Computed values

* the gas-phase dissociative ionization e⁻ + CuCp2 → CuCp + Cp⁺ + 2 e⁻: r²SCAN-D4//ωB97X-D3(BJ) (remark: not checked against measurements) thermochemical onset at 0 K 10.65 eV
* Mn in hcp Ru at the symmetric tilt grain boundary with boundary plane (11$\bar{2}$3) and rotation axis [1$\bar{1}$00], area per solute atom of 0.83 nm²: PBEsol (remark: only its sign in r2SCAN was checked against measurements) Δ(2γ_int) per solute atom in the Rice-Wang model, solute at its most stable site on either fracture surface (negative = embrittling) -0.37 eV
* adsorbate-free Mo(110), surface Mo atom (bonded to 10 Mo, and to C and O of the adsorbate; 0.1 Å above the adsorbate-free surface's top heavy atom; one of 6 alike) beside the adsorbed product of the step W(CO)6 → W(CO)5* + CO*, surface concentration Γ = 0.89 nm⁻²: r²SCAN on r²SCAN+rVV10 geometries (remark: the product may have lower forms) Mo Bader charge (ground state) 0.29 e, q$_{Bader}$(Mo) with the core hole (hole charge included) -0.16 e, range (max − min) of Mo 3d5/2 shifts over like atoms in the initial-state approximation 0.33 eV
* atomic O adsorbed on GaN(0001) where three quarters of the top Ga atoms bear NH$_{2}$ and one quarter bear NH$_{3}$, at an adsorbate coverage of 0.95 per square nanometre: r²SCAN+rVV10 (remark: the slab has an unscreened polarization field) slab deformation energy 0.63 eV, adsorbate-slab interaction energy, excluding deformation energies -3.46 eV, nonlocal dispersion contribution to the adsorption energy -0.09 eV, adsorption-induced change in zero-point energy 0.09 eV, maximum adsorbate vibrational wavenumber (harmonic approximation) 1043 cm⁻¹
* Si(111), with one H on each top Si atom, etch step (*Si)SiF3 + HCl(g) → *SiH + SiClF3(g) (HCl breaking the last Si-Si back bond; once the site has reacted with 2 HF), 1.15 nm² cell: ωB97M-V//r²SCAN+rVV10 with a CCSD(T) cluster correction (remark: not checked against measurements) pre-reaction adsorption energy, negative for a bound state -0.20 eV
* NiCl2(10-14), reaction Ni(HCOO)* + Cl* + HCOOH(g) → Ni(HCOO)2* + HCl(g) at a top Ni atom (originally bonded to 5 Cl), 1.44 nm² cell: RPBE//r²SCAN+rVV10 (remark: not checked against measurements) ΔE$_{uptake}$ of the ligand 0.83 eV
* cubic Ni$_{3}$Si [Pm$\bar{3}$m, no. 221], interstitial oxygen atom (O$_{\mathrm{i}}$), p(H$_{2}$O) = p(H$_{2}$) = 1 bar, assuming no compound formation: PBEsol on rescaled r²SCAN geometries (remark: not checked against measurements) log10 of the equilibrium concentration of dissolved O in atoms per host atom at 100 °C -50.0, log10 of the equilibrium concentration of dissolved O in atoms per host atom at 400 °C -28.7, log10 of the equilibrium concentration of dissolved O in atoms per host atom at 800 °C -18.7
* hydroxylated h-La$_{2}$O$_{3}$(0001) with 10.0 OH nm⁻², Si atom (in C3H9Si; bonded to 3 C, and to O of the surface) of the adsorbed product of the step O-H* + SiMe3(NMe2) → O-SiMe3* + HNMe2, surface concentration Γ = 0.83 nm⁻²: r²SCAN ΔSCF on r²SCAN+rVV10 geometries (remark: not checked against measurements; one of several forms of this termination; the surface is metastable, as it has a lower form; the product may have lower forms) initial-state part of the Si 2p3/2 shift (relative to Si bonded to N and 3 C in gaseous SiMe3(NMe2)) -0.43 eV
* AlN [P6$_{3}$mc, no. 186], periodically ordered alloy containing 1 Y_Al per 2 Al lattice sites, B4 parent lattice, cell formula AlYN$_{2}$, cell symmetry P3m1, total charge 0, complete (0001) planes of Y, [0001] tensile test under uniaxial stress conditions: HSE06 on r²SCAN geometries (remark: not checked against measurements; earlier instabilities weren't tested) tensile σ$_{ideal}$ (estimated at r2SCAN ε$_{peak}$) 26.7 GPa
* zincblende GeSi, cadmium-for-silicon substitution (Cd$_{\mathrm{Si}}$): DD-RSH-CAM (remark: a charge may not be stable) (-1/-2) charge transition level above the VBM 0.76 eV, (-1/-2) charge transition level below the CBM 0.25 eV
* reaction C6H6* → cyclo[CCHCHCHCHCH]* + H* on Si-terminated tetragonal MoSi2(112) precovered with 16.9 Si per nm², cell cross-section 1.24 nm^2: rev-vdW-DF2 (remark: not checked against measurements; the surface itself rearranges; the layer rearranges into a lower form than its reference; the layer has a lower arrangement that the search missed) reaction energy E$_{rxn}$, non-interacting separate adsorbates -0.74 eV
* underdense amorphous InGaZnO$_{4}$ of density 4.75 g/cm³, Ga atom (neighbours O at 1.83, 1.89 and 1.90 Å; H at 1.55 Å; nearest metal Zn at 3.06 Å; 1.55 Å from the defect) at interstitial H (charge -1; as H on metal; nearest metals Ga at 1.6 Å, In at 2.9 Å, Zn at 2.9 Å, In at 3.1 Å and Zn at 3.1 Å): LAK ΔSCF on r²SCAN geometries (remark: not checked against measurements; a learned potential made the glass; the structure isn't a minimum in HSE06; usually not the lowest form at this charge; includes a lasting rearrangement of the glass; without the cell's charged background, about 0.2 eV higher per unit of positive charge) gallium 2p core-level binding energy minus its mean value in the film without defects -0.22 eV
* Ge(111) surface with each topmost Ge atom bonded to one H atom, etch step (*Ge)3GeH + H2O(g) → (*Ge)2GeH(OH) + *GeH (H2O breaking the Ge-Ge back bond), supercell cross-section 1.25 nm²: rev-vdW-DF2//r²SCAN+rVV10 (remark: not checked against measurements) pre-reaction adsorption energy (negative = favorable) -0.11 eV, relative energy of the product (separated reactants = 0) 0.91 eV
* Al8Mo3 [C2/m], Cl on Al's site, the 4i Al site whose nearest neighbor is Mo at 2.55 Å, cell with β = 101°: r2SCAN (remark: not checked against measurements) formation energy relative to the most stable Cl site in the extreme Al-rich limit, where a native defect has zero formation energy 2.99 eV, formation energy relative to the most stable Cl site in the extreme Mo-rich limit, where a native defect has zero formation energy 0.47 eV, formation energy relative to the most stable Cl site, at the midpoint of the chemical potential range 1.08 eV
* the reaction COOH* → CO2* + H* on Ru/Si-terminated CsCl-type RuSi(110): rev-vdW-DF2 (remark: not checked against measurements) reaction energy E$_{rxn}$, non-interacting separate adsorbates 0.12 eV
* amorphous SiO$_{2}$ film with Ru(0001) top and bottom electrodes and 1.1 × 10¹⁴ cm⁻² of extra oxygen, Si atom (bonded to 3 O at 1.65 to 1.73 Å and 1 Ru at 2.34 Å; 2.1 Å into the amorphous SiO2 from the electrode's outer plane) in a stack: PBEsol ΔSCF on r²SCAN geometries (remark: atoms' shifts narrowly missed their lab check; one small model of the interface; the shift's zero is unsure by a few tenths of an eV; the frozen core made Si's shifts 12% too large in test molecules) Si 2p peak shift toward higher binding energy from the average position in a-SiO$_{2}$ at 3 to 5.5 Å from the metal surface -1.55 eV, initial-state Si 2p CLS relative to the average line 3 to 5.5 Å into the amorphous SiO$_{2}$ from the metal -0.03 eV, core-hole screening contribution to the Si 2p shift with respect to the average line in the amorphous SiO$_{2}$ between 3 and 5.5 Å from the metal -1.52 eV
* RuCp2 adsorbed on bare rutile TiO2(110), coverage 0.87 per nm², intact: HSE06-D3//r²SCAN+rVV10 (remark: not checked against measurements; depends on the slab's thickness) adsorption energy, defined as E(adsorbate/surface) − E(surface) − E(free adsorbate) -1.01 eV
* dipolar dissociation (DD) channel e⁻ + Cd(OH)$_{2}$ → [OH]⁻ + [Cd(OH)]⁺ + e⁻ (gas phase): r²SCAN-D4//ωB97X-D3(BJ) (remark: not checked against measurements) thermochemical onset at 0 K 10.22 eV
* bare monoclinic HfO2(001), ordered monolayer of the thiol C10H5F17S (R-SH → RS* + H*, R = 1H,1H,2H,2H-perfluorodecyl, H* on a surface anion), 2.53 molecules per nm², 2 per cell: rev-vdW-DF2 (remark: this kind of calculation missed its lab check; such tilts were far too large) average chain tilt angle with respect to the surface normal 47.5 degrees
* Al$_{3}$Sc (L12, Cu3Au structure type), Σ5 (210)[001] symmetric tilt GB, Ru on Al site, area per solute atom of 1.12 nm²: r2SCAN (remark: not checked against measurements) Δ(2γ_int) per solute atom in the Rice-Wang model, solute at its most stable site on either fracture surface (negative = embrittling) 0.85 eV, change in ideal work of separation per area, solute in its most stable free-surface site on either side 0.12 J m⁻², surface segregation energy from a substitutional site in bulk Al$_{3}$Sc, solute at its most stable site on either fracture surface (negative if bound) -0.12 eV
* MoS$_{2}$ monolayer with an O adatom density of 8.6 nm⁻², reaction O(g) → O(surface), 1.40 nm^2 surface supercell: HSE06//r²SCAN+rVV10 (remark: not checked against measurements; a rebuilt layer, which a real surface needn't reach) average ΔE of reaction over the coverage range from zero to the present coverage -3.68 eV
* gas-phase reaction GaH2(OiPr) → GaH(OiPr) + H: ωB97M-V//PBE0-D3(BJ) (remark: not checked against measurements) bond dissociation enthalpy at 298 K 332.6 kJ/mol, ΔG$_{r}$ at 298 K and 1 bar 298 kJ/mol, ΔG$_{r}$ at 500 K and 1 bar 275 kJ/mol, ΔG$_{r}$ at 700 K and 1 bar 250 kJ/mol
* amorphous Al$_{2}$O$_{3}$ surface bearing 7.2 OH groups per nm², reaction O-H* + BCl3 → O-BCl2* + HCl, 1.11 nm² periodic slab, gas held at 10 Pa: transition-state theory on ωB97M-V//r²SCAN+rVV10 (remark: not checked against measurements; one patch of a glass that a learned potential made; other bonds change too; the slab has a lower form; with estimated vibrations) Arrhenius activation energy for product desorption into the gas phase at 250 °C 0.41 eV, log10 of the desorption rate constant of the gaseous product in s⁻¹ at 250 °C 11.4
* bcc Fe, titanium on a lattice site (Ti$_{\mathrm{Fe}}$): RPBE (remark: this method missed its lab check) elastic dipole P, with P$_{ij}$ = P δ$_{ij}$ (positive for expansion of the host) 4.7 eV
* an adlayer of atomic I on Si-terminated C49-TiSi2(021) (axes a < c < b), 1.36 nm² cell: rev-vdW-DF2 φ (coverage 2.9 nm⁻²) 4.38 eV, mean Bader charge per adsorbate at 2.9 per nm² -0.43 e, φ (coverage 3.7 nm⁻²) 4.66 eV, mean Bader charge per adsorbate at 3.7 per nm² -0.42 e, φ (coverage 5.9 nm⁻²) 4.89 eV, mean Bader charge per adsorbate at 5.9 per nm² -0.40 e
* amorphous-phase Si$_{4}$O$_{5}$N$_{2}$, reaction Si-O + H2O → Si-OH + H-O of one molecule with one Si-O bond, at one 1.61 Å bond picked as typical, with the attacked Si bonded to 3 O and 1 N, and the leaving O to 2 Si at an angle of 149° to the bond, before the molecule comes: r²SCAN+rVV10 (remark: a learned potential made the glass) Bader charge on the attacked Si atom 3.23 e, net atomic charge of the leaving O from Bader analysis -1.64 e
* low quartz (O$_{2}$Si), hafnium-for-silicon substitution paired with an oxygen interstitial (Hf$_{\mathrm{Si}}$–O$_{\mathrm{i}}$), q = -2: r2SCAN O Bader charge (one atom, 2.9 Å from the defect center) -1.47 e, O Bader charge averaged over 2 atoms located 3.1 Å from the center of the defect -1.47 e, Si Bader charge (one atom, 3.1 Å from the defect center) 3.19 e, O Bader charge (one atom, 3.2 Å from the defect center) -1.60 e, O Bader charge (one atom, 3.8 Å from the defect center) -1.61 e, O Bader charge (one atom, 4.4 Å from the defect center) -1.51 e
* transition state of the gas-phase ligand exchange Al(CH3)2Cl + SiH3N(CH3)2 → Al(N(CH3)2)(CH3)Cl + SiH3CH3, reaction path with 2S+1 = 1: ωB97X-D3(BJ) magnitude of ν$_{imag}$ 277 cm⁻¹, length of the extra aluminum-silicon bond connecting the two reaction partners 2.73 Å, MBO of the extra Al–Si bond between the two reactants 0.18, net charge of the first reactant fragment from Hirshfeld population analysis -0.02 e
* an O vacancy in amorphous In2O3, mean over samples, Fermi level at the conduction band minimum, against ½O2: r2SCAN (remark: a learned potential made the glass; not checked against measurements) defect formation energy at the lowest-energy site, q = +2 1.02 eV, defect formation energy at the lowest-energy site, q = 0 2.41 eV
* the gas-phase ligand exchange RhCl(CO)2 + SiH2I2 → RhI(CO)2 + SiH2ClI: PBE0-D3(BJ)//ωB97X-D3(BJ) (remark: not checked against measurements; the saddle lies below the separated products) activation enthalpy at 298 K relative to the separated reactants on the singlet surface -68.1 kJ/mol
* a-In–Ga–Zn–O with cation ratio In:Ga:Zn = 3:1:2, Ga atom (neighbours O at 1.81, 1.83, 1.86 and 1.94 Å; nearest metal In at 2.98 Å; 5.4 Å from the defect) at an O vacancy holding one H (charge 0; as H on metal; the missing O was bonded to 3 In; nearest metals In at 2.0 Å, In at 2.2 Å, In at 2.4 Å, Zn at 3.4 Å and Zn at 3.5 Å): LAK on r²SCAN geometries (remark: a learned potential made the glass; it may ionize in a larger cell; this form is never the stable one in HSE06) N$_{s}$↑ − N$_{s}$↓ in the atom's PAW sphere 0.006 electrons, p-orbital spin population in the atom's PAW sphere 0.004 electrons, d-projected spin population within the atomic PAW sphere 0.001 electrons
* TiN(100) (clean surface), reaction [C6H6N]* + Hf(NMe2)4 → NMe2* + [C6H6N]Hf(NMe2)3 (Hf(NMe2)4 = tetrakis(dimethylamido)hafnium) at a full inhibitor layer of aniline (bound by aniline → C6H6N* + ½ H2; 4.5 per nm²), 1.78 nm² periodic slab, gas held at 10 Pa: transition-state theory on optB88-vdW//r²SCAN+rVV10 (remark: not checked against measurements; from a constrained structure, not a true saddle; its electronic state is in doubt; with estimated vibrations) log10 of the surface reaction rate constant relative to the adsorbed state, k in s⁻¹, T = 250 °C -33.6